When silver indium fluoride (AgInF4) [P2_1/c, monoclinic] is calculated with r²SCAN, the maximum phonon frequency is 555 1/cm, the highest zone-centre LO frequency is 555 1/cm, the first moment of the normalized phonon density of states is 221 1/cm, the Debye characteristic temperature from the first moment of the phonon spectrum is 424 K, the maximum phonon gap is 34 1/cm and the ZPE is 41.1 meV atom⁻¹.
When Cr4CuGeS8 [F-43m, cubic] is calculated with r²SCAN, the Cu RMS displacement per axis at 298 K is 0.101 Å, the Cr RMS displacement per axis at 298 K is 0.077 Å, the Ge RMS displacement per axis at 298 K is 0.083 Å and the S RMS displacement per axis at 298 K is 0.083 Å.
When ordered inverse spinel MnMg2O4 (T = 600 K) is calculated with r2SCAN+U, the cubic anharmonic force as a percentage of the harmonic force at classical thermal displacements is 20, the Γ_4ph as a percentage of Γ_total for heat-carrying phonons is 5 and the 100 × κC/(κP + κC) is 9.
We ran HSE06 with spin–orbit coupling on electrons in the conduction band of indium tantalum oxide (InTaO4) [Cmmm, orthorhombic] and found that its Seebeck coefficient at 900 K and a carrier concentration of 1e+18 cm⁻³ is -631 μV K⁻¹, its Seebeck coefficient at 900 K and a carrier concentration of 1e+19 cm⁻³ is -434 μV K⁻¹, its Seebeck coefficient at 900 K and a carrier concentration of 1e+20 cm⁻³ is -246 μV K⁻¹ and its Seebeck coefficient at 900 K and a carrier concentration of 1e+21 cm⁻³ is -113 μV K⁻¹.
When CrAsSe3 [Pnma] is calculated with r2SCAN+rVV10, the vibrational free energy at 50 K is 30 meV atom⁻¹, the vibrational free energy at 100 K is 25 meV atom⁻¹, the vibrational free energy at 200 K is 5 meV atom⁻¹, the vibrational free energy at 298 K is -26 meV atom⁻¹, the vibrational free energy at 600 K is -164 meV atom⁻¹ and the vibrational free energy at 1000 K is -407 meV atom⁻¹.
When Y2CuAuO4 [P-6m2] (at 600 K) is calculated with r²SCAN, the grain-interior phonon thermal conductivity parallel to a at 100 nm grain size is 3.5 W/mK, the grain-interior phonon thermal conductivity parallel to b at 100 nm grain size is 3.5 W/mK and the intragrain lattice thermal conductivity along c for a grain size of 100 nm is 3.1 W/mK.
When ZnBa2Te2F2 [P-4m2, tetragonal] is calculated with HSE, the electronic dielectric constant is 5.06, the refractive index (RI) is 2.25, the Δn is 0.282, the sub-bandgap reflectance is 0.148 and the αe is 25.3 Å³ per formula unit.
When AuAs2F12 [P-1, triclinic] is calculated with r2SCAN+rVV10, the vibrational free energy at 50 K is 61 meV atom⁻¹, the vibrational free energy at 100 K is 58 meV atom⁻¹, the vibrational free energy at 200 K is 45 meV atom⁻¹, the vibrational free energy at 298 K is 24 meV atom⁻¹, the vibrational free energy at 600 K is -77 meV atom⁻¹ and the vibrational free energy at 1000 K is -267 meV atom⁻¹.
We ran r²SCAN on scheelite-type ZnCaF4 and found that its Ca RMS displacement per axis at 0 K is 0.048 Å, its Zn RMS displacement per axis at 0 K is 0.047 Å and its F RMS displacement per axis at 0 K is 0.067 Å.
We ran r²SCAN on Y2(CN2)3 [C2/m] (at 600 K) and found that its phonon frequency at which cumulative κ_lat reaches 50% of the total is 79 1/cm and its phonon frequency at which cumulative κ_lat reaches 90% of the total is 196 1/cm.
We ran r²SCAN on barium gallium hydride (BaGaH5) [P2_1, monoclinic] and found that its Ga–H nearest-neighbor distance is 1.56 Å, its Ba–H nearest-neighbor distance is 2.67 Å and its nearest-neighbour H–H distance is 2.70 Å.
We ran r²SCAN on calcite-type InBO3 [R-3c] and found that its In RMS displacement per axis at 298 K is 0.063 Å, its B RMS displacement per axis at 298 K is 0.068 Å and its O RMS displacement per axis at 298 K is 0.078 Å.